When Hf2AlC MAX phase (space group P63/mmc, #194) is calculated with r2SCAN, the 11 component of the elastic stiffness tensor in Voigt notation is 308 GPa, the 12 component of the elastic stiffness tensor in Voigt notation is 66.3 GPa, the 13 component of the elastic stiffness tensor in Voigt notation is 69.7 GPa, the 33 component of the elastic stiffness tensor in Voigt notation is 275 GPa and the 44 component of the elastic stiffness tensor in Voigt notation is 111 GPa.
We ran r2SCAN on intermetallic Co3Ni8 (space group C2/m, #12) and found that its 44 component of the elastic stiffness tensor in Voigt notation is 169 GPa, its 55 component of the elastic stiffness tensor in Voigt notation is 99.9 GPa, its 66 component of the elastic stiffness tensor in Voigt notation is 151 GPa, its 15 component of the elastic stiffness tensor in Voigt notation is -34.4 GPa, its 25 component of the elastic stiffness tensor in Voigt notation is -18.6 GPa and its 35 component of the elastic stiffness tensor in Voigt notation is 43.0 GPa.
We ran r2SCAN on Ba2Ni2Ge2N (space group C2/m, #12) and found that its 44 component of the elastic stiffness tensor in Voigt notation is 21.4 GPa, its 55 component of the elastic stiffness tensor in Voigt notation is 25.9 GPa, its 66 component of the elastic stiffness tensor in Voigt notation is 23.3 GPa, its 15 component of the elastic stiffness tensor in Voigt notation is -1.0 GPa, its 25 component of the elastic stiffness tensor in Voigt notation is 7.1 GPa and its 35 component of the elastic stiffness tensor in Voigt notation is -1.7 GPa.
When intermetallic Fe2Pd9Ag (space group P4/mmm, #123) is calculated with r2SCAN, the 11 component of the elastic stiffness tensor in Voigt notation is 220 GPa, the 12 component of the elastic stiffness tensor in Voigt notation is 152 GPa, the 13 component of the elastic stiffness tensor in Voigt notation is 151 GPa, the 33 component of the elastic stiffness tensor in Voigt notation is 223 GPa, the 44 component of the elastic stiffness tensor in Voigt notation is 81.5 GPa and the 66 component of the elastic stiffness tensor in Voigt notation is 84.4 GPa.
We ran r2SCAN on CaMg2MoN4 (space group Pmn21) and found that its 44 component of the elastic stiffness tensor in Voigt notation is 49.7 GPa, its 55 component of the elastic stiffness tensor in Voigt notation is 70.0 GPa and its 66 component of the elastic stiffness tensor in Voigt notation is 61.9 GPa.
We ran r2SCAN on Cu6Si (space group R-3m) (remark: elastically unstable) and found that its 11 component of the elastic stiffness tensor in Voigt notation is 274 GPa, its 12 component of the elastic stiffness tensor in Voigt notation is 126 GPa, its 13 component of the elastic stiffness tensor in Voigt notation is 90.6 GPa, its 33 component of the elastic stiffness tensor in Voigt notation is 309 GPa, its 44 component of the elastic stiffness tensor in Voigt notation is 29.1 GPa and its 14 component of the elastic stiffness tensor in Voigt notation is 48.0 GPa.
We ran r2SCAN on the barium molybdenum oxide Ba3MoO6 (space group P21/c, #14) and found that its 44 component of the elastic stiffness tensor in Voigt notation is 32.7 GPa, its 55 component of the elastic stiffness tensor in Voigt notation is 28.6 GPa, its 66 component of the elastic stiffness tensor in Voigt notation is 45.8 GPa, its 15 component of the elastic stiffness tensor in Voigt notation is -7.2 GPa, its 25 component of the elastic stiffness tensor in Voigt notation is 13.2 GPa and its 35 component of the elastic stiffness tensor in Voigt notation is -10.5 GPa.
We ran r2SCAN on intermetallic MoNi2Pt2 (space group C2/m, #12) and found that its 46 component of the elastic stiffness tensor in Voigt notation is -11.6 GPa.
When T′-La2CuO4 (space group I4/mmm, #139) is calculated with r2SCAN, the 11 component of the elastic stiffness tensor in Voigt notation is 239 GPa, the 12 component of the elastic stiffness tensor in Voigt notation is 139 GPa, the 13 component of the elastic stiffness tensor in Voigt notation is 72.3 GPa, the 33 component of the elastic stiffness tensor in Voigt notation is 222 GPa, the 44 component of the elastic stiffness tensor in Voigt notation is 47.7 GPa and the 66 component of the elastic stiffness tensor in Voigt notation is 112 GPa.
We ran r²SCAN+rVV10 on PS3F (space group Pc, #7) and found that its 11 component of the elastic stiffness tensor in Voigt notation is 28.4 GPa, its 12 component of the elastic stiffness tensor in Voigt notation is 5.9 GPa, its 13 component of the elastic stiffness tensor in Voigt notation is 2.7 GPa, its 22 component of the elastic stiffness tensor in Voigt notation is 25.7 GPa, its 23 component of the elastic stiffness tensor in Voigt notation is 8.6 GPa and its 33 component of the elastic stiffness tensor in Voigt notation is 21.0 GPa.
We ran r2SCAN on Y2VPt9 (space group P4/mmm) and found that its 11 component of the elastic stiffness tensor in Voigt notation is 288 GPa, its 12 component of the elastic stiffness tensor in Voigt notation is 164 GPa, its 13 component of the elastic stiffness tensor in Voigt notation is 160 GPa, its 33 component of the elastic stiffness tensor in Voigt notation is 287 GPa, its 44 component of the elastic stiffness tensor in Voigt notation is 101 GPa and its 66 component of the elastic stiffness tensor in Voigt notation is 105 GPa.
When intermetallic FeRuPtGa (space group F-43m, #216) is calculated with r2SCAN, the 11 component of the elastic stiffness tensor in Voigt notation is 258 GPa, the 12 component of the elastic stiffness tensor in Voigt notation is 201 GPa and the 44 component of the elastic stiffness tensor in Voigt notation is 123 GPa.
We ran r²SCAN+rVV10 on C16H14CaO8 (space group C2/c, #15) and found that its 11 component of the elastic stiffness tensor in Voigt notation is 30.6 GPa, its 12 component of the elastic stiffness tensor in Voigt notation is 9.9 GPa, its 13 component of the elastic stiffness tensor in Voigt notation is 14.3 GPa, its 22 component of the elastic stiffness tensor in Voigt notation is 22.4 GPa, its 23 component of the elastic stiffness tensor in Voigt notation is 9.2 GPa and its 33 component of the elastic stiffness tensor in Voigt notation is 37.8 GPa.
When Zn2GeSe4 (space group I-4, #82) is calculated with r2SCAN, the 11 component of the elastic stiffness tensor in Voigt notation is 68.9 GPa, the 12 component of the elastic stiffness tensor in Voigt notation is 39.4 GPa, the 13 component of the elastic stiffness tensor in Voigt notation is 30.4 GPa, the 33 component of the elastic stiffness tensor in Voigt notation is 65.0 GPa, the 44 component of the elastic stiffness tensor in Voigt notation is 33.3 GPa and the 66 component of the elastic stiffness tensor in Voigt notation is 43.9 GPa.
When the indium sulfide In2S3 (space group P21/m, #11) is calculated with r2SCAN, the 44 component of the elastic stiffness tensor in Voigt notation is 11.4 GPa, the 55 component of the elastic stiffness tensor in Voigt notation is 1.8 GPa, the 66 component of the elastic stiffness tensor in Voigt notation is 16.4 GPa, the 15 component of the elastic stiffness tensor in Voigt notation is 3.5 GPa, the 25 component of the elastic stiffness tensor in Voigt notation is -2.2 GPa and the 35 component of the elastic stiffness tensor in Voigt notation is 4.1 GPa.
When Ag3SiP7 (space group P21/m) is calculated with r2SCAN, the 11 component of the elastic stiffness tensor in Voigt notation is 156 GPa, the 12 component of the elastic stiffness tensor in Voigt notation is 58.1 GPa, the 13 component of the elastic stiffness tensor in Voigt notation is 38.0 GPa, the 22 component of the elastic stiffness tensor in Voigt notation is 153 GPa, the 23 component of the elastic stiffness tensor in Voigt notation is 32.4 GPa and the 33 component of the elastic stiffness tensor in Voigt notation is 155 GPa.
We ran r2SCAN on Y3Mg2AgAu2In (space group Amm2) and found that its 11 component of the elastic stiffness tensor in Voigt notation is 95.3 GPa, its 12 component of the elastic stiffness tensor in Voigt notation is 65.6 GPa, its 13 component of the elastic stiffness tensor in Voigt notation is 68.5 GPa, its 22 component of the elastic stiffness tensor in Voigt notation is 113 GPa, its 23 component of the elastic stiffness tensor in Voigt notation is 51.7 GPa and its 33 component of the elastic stiffness tensor in Voigt notation is 116 GPa.
We ran r2SCAN on intermetallic Y5Cu3 (space group P4/mmm, #123) and found that its 11 component of the elastic stiffness tensor in Voigt notation is 103 GPa, its 12 component of the elastic stiffness tensor in Voigt notation is 38.4 GPa, its 13 component of the elastic stiffness tensor in Voigt notation is 36.7 GPa, its 33 component of the elastic stiffness tensor in Voigt notation is 99.8 GPa, its 44 component of the elastic stiffness tensor in Voigt notation is 30.1 GPa and its 66 component of the elastic stiffness tensor in Voigt notation is 28.8 GPa.
We ran r2SCAN on the strontium europium neptunium oxide SrEu2NpO6 (space group C2/m, #12) and found that its 44 component of the elastic stiffness tensor in Voigt notation is 55.8 GPa, its 55 component of the elastic stiffness tensor in Voigt notation is 34.4 GPa, its 66 component of the elastic stiffness tensor in Voigt notation is 22.7 GPa, its 15 component of the elastic stiffness tensor in Voigt notation is -13.7 GPa, its 25 component of the elastic stiffness tensor in Voigt notation is -2.2 GPa and its 35 component of the elastic stiffness tensor in Voigt notation is -27.1 GPa.
When ordered LaSb0.75As0.25 (space group Cmmm, #65) is calculated with r²SCAN+rVV10, the 11 component of the elastic stiffness tensor in Voigt notation is 105 GPa, the 12 component of the elastic stiffness tensor in Voigt notation is 17.7 GPa, the 13 component of the elastic stiffness tensor in Voigt notation is 57.3 GPa, the 22 component of the elastic stiffness tensor in Voigt notation is 145 GPa, the 23 component of the elastic stiffness tensor in Voigt notation is 18.2 GPa and the 33 component of the elastic stiffness tensor in Voigt notation is 104 GPa.
When the yttrium scandium telluride Y2ScTe (space group Amm2, #38) is calculated with r²SCAN+rVV10, the 44 component of the elastic stiffness tensor in Voigt notation is 24.2 GPa, the 55 component of the elastic stiffness tensor in Voigt notation is 35.3 GPa and the 66 component of the elastic stiffness tensor in Voigt notation is 55.8 GPa.
When AgPt(SO4)2 (space group C2/m, #12) is calculated with r2SCAN, the 46 component of the elastic stiffness tensor in Voigt notation is 1.2 GPa.
When Y4O(NO3)(OH)9 (space group P21, #4) is calculated with r2SCAN, the 44 component of the elastic stiffness tensor in Voigt notation is 34.1 GPa, the 55 component of the elastic stiffness tensor in Voigt notation is 37.8 GPa, the 66 component of the elastic stiffness tensor in Voigt notation is 37.2 GPa, the 15 component of the elastic stiffness tensor in Voigt notation is 0.7 GPa, the 25 component of the elastic stiffness tensor in Voigt notation is 2.0 GPa and the 35 component of the elastic stiffness tensor in Voigt notation is 3.1 GPa.
When ZnSeO4 (space group Pnma, #62) is calculated with r2SCAN, the 11 component of the elastic stiffness tensor in Voigt notation is 170 GPa, the 12 component of the elastic stiffness tensor in Voigt notation is 48.2 GPa, the 13 component of the elastic stiffness tensor in Voigt notation is 62.7 GPa, the 22 component of the elastic stiffness tensor in Voigt notation is 92.8 GPa, the 23 component of the elastic stiffness tensor in Voigt notation is 34.2 GPa and the 33 component of the elastic stiffness tensor in Voigt notation is 107 GPa.